Computed values

Calculations on MgPd3In3 (space group R-3m) with DFT (LDA) yield a DOS within ~0.4 eV of EF of 0.409 states/eV per atom. Calculations on Fe substituting for Ni (next to 3 Al, 1 Cu, 4 Hf and 3 Ni) in Hf2Ni3CuAl2 (space group P3m1) (8.33% Fe) with optB88-vdW yield a DOS within ~0.4 eV of EF of 0.580 states/eV per atom. Calculations on a substitutional Bi impurity at the Co site in delafossite PdCoO2 (with 25% bismuth) with rVV10 yield a DOS within ~0.4 eV of EF of 0.517 states/eV per atom. Calculations on a neutral Ga vacancy in Ti3Pt2Ga (space group P4/mmm) (24-atom cell) with DFT-r2SCAN yield a DOS within ~0.4 eV of EF of 0.965 states/eV per atom.